formula, space group, system, method, remark, result
rhodium aluminide, Pm-3m, "vacancy-mediated migration of K, Al-site substitutional–vacancy pair, vacancy also on the Al site", RPBE on r2SCAN geometries, not checked against measurements; an upper bound; activation energies built on it missed their lab check, "barrier to long-range 3D migration 1.79 eV; E_saddle,max (solute hops) − E_min (solute–vacancy pair) 0.54 eV"
IGZO, P2/m, "W(In)-Zn(Ga) pair, Ga and Zn ordered in rows, charge +1, spin 1/2, on the In site with 6 O at a mean 2.19 Å, about C1 symmetry, nucleus: Zn with 5 O at 1.96 to 2.25 Å, part of the defect, 3.68 Å from the atom with the most spin", r2SCAN on HSE06 geometries, the isotropic part lacks core polarization, ⁶⁷Zn isotropic hyperfine interaction A_iso 1.64 MHz; ⁶⁷Zn dipolar hyperfine coupling T (A∥ = a_iso + 2T) 0.08 MHz
polar orthorhombic (Pca21) Hf0.5Zr0.5O2 with Ba on 3.12% of the cation sites and compensating vacancies on 1.56% of the O sites, -, "clamped to the polar phase's (001) plane at -2% biaxial strain, in its own lowest orientation, one quasi-random Zr16Hf15BaO63 cell", PBEsol, not checked against measurements, energy relative to the polar o-phase (Pca2_1) film -22.2 meV per formula unit
amorphous In-Ga-Zn oxide (In:Ga:Zn = 1:1:4), -, "Zn atom (bonded to 4 O; 3.91 Å from the defect) at an O vacancy (charge +2; the missing O was bonded to 1 In and 2 Zn; nearest metals Zn at 1.9 Å, Zn at 2.2 Å, Zn at 2.6 Å, In at 3.0 Å and In at 3.4 Å)", r²SCAN, "such values missed their lab check; a learned potential made the glass; the sign means little, as η is near 1", C_Q (e²qQ/h) of ⁶⁷Zn -19.4 MHz; asymmetry η_Q of the quadrupole coupling tensor 0.91
"thermal (non-plasma) ALD of Ni onto Ni(111) with sequential Ni(iPr-dad)2 and NH3 exposures, Ni(iPr-dad)2 first", -, "doses: 10 Pa for 2 s then 100 Pa for 10 s, with 5 s purges, iPr-dad: 1,4-diisopropyl-1,4-diazabutadiene", a mean-field microkinetic model on optB88-vdW//rev-vdW-DF2 (worse than guessing on published processes), "this model missed its lab check; the model has no sink for the precursor's carbon, so any that stays limits growth; saturation is unsure, as dense layers rebuild the surface; no growth of Ni, with solid C favoured; that may be false, as this functional puts deposition too far uphill", net Ni GPC at 100 °C 0.00 atoms/nm²; net Ni GPC at 200 °C 0.00 atoms/nm²
"(0001) face of wurtzite-structure ZnO after hydroxylation, carrying 5.6 OH bridges per nm²", -, "surface Zn atom (bonded to 3 O, and to O of the adsorbate; 1.2 Å below the adsorbate-free surface's top heavy atom; one of 2 alike) beside intact adsorbed HCOOH, areal coverage of 0.92 per square nanometer", PBEsol ΔSCF on r2SCAN+rVV10 geometries, "the slab has an unscreened polarization field; the slab's own field lowers the top's lines by roughly 0.2 eV against the substrate's; at best metastable, as a reacted form is lower; a bond of the surface opens", binding energy offset of the zinc 2p3/2 photoemission peak from the substrate's own peak 0.20 eV
W at the Σ9 symmetric tilt GB in fcc Ir with boundary plane (114) and tilt axis [1-10], -, "replacing Ir, 3.19 solute atoms per nm²", PBEsol + Landauer transport, the same calculation in r2SCAN missed its lab check on pure metals' clean boundaries; a lower structure may exist; may not be converged, ΔRA relative to the clean boundary 0.166 fΩ m²; AR 0.709 fΩ m²; R̄ 59.4 %; Landauer conductance per unit cross-sectional area 0.8382 ×10¹⁵ S/m²
cubic diamond (carbon), -, "B(C)-S(C) pair, charge 0, spin 1/2, about Cs symmetry, nucleus: S with 3 C at 1.70 to 1.76 Å and 1 B at 1.72 Å, part of the defect and with the most spin", r2SCAN on HSE06 geometries, the isotropic part lacks core polarization, isotropic ³³S hyperfine constant 76.5 MHz; anisotropic ³³S hyperfine parameter b (A∥ = a + 2b) 27.9 MHz
amorphous In-Zn oxide (In:Zn = 2:1), -, "O atom (bonded to 3 In and 1 Zn; to 4 In and 1 Zn without the defect; 4.00 Å from the defect) at an O vacancy holding two H (charge +2; as one H on metal and a hydroxyl; the missing O was bonded to 2 In and 2 Zn; nearest metals Zn at 2.2 Å, In at 2.2 Å, Zn at 2.3 Å, In at 2.6 Å and In at 2.9 Å)", r²SCAN, such values missed their lab check; a learned potential made the glass; includes a lasting rearrangement of the glass, electric quadrupole coupling constant C_Q of the O-17 nucleus -1.56 MHz; asymmetry η_Q of the quadrupole coupling tensor 0.77
zb-ZnO:Y with Y on 4.17% of cation sites and compensating cation vacancies on 2.08%, -, "fully relaxed, single Zn45Y2O48 SQS", r2SCAN+rVV10, not checked against measurements, lattice parameter a 4.547 Å
oxygen vacancy with incorporated hydrogen near the interface between amorphous Hf0.5Zr0.5O2 and the amorphous SiO2 beneath it, -, 0.3 Å from interface 1 on the amorphous Hf0.5Zr0.5O2 side, HSE06, one site in one model; its depth differs with its charge, "net spin magnetic moment in charge state -1 0.00 Bohr magnetons; nearest-neighbour distance of the H atom (H–Zr), q = -1 1.984 Å; intrinsic atomic orbital charge, H atom, q = -1 -0.28 e"
gaseous AlCl3(C2H4), -, name: trichloro(ethylene)aluminium, binary-encounter-Bethe (BEB) theory on Hartree-Fock orbitals with an ωB97M-V threshold, this method missed its lab check, maximum total ionisation cross section by electron impact 16.4 Å²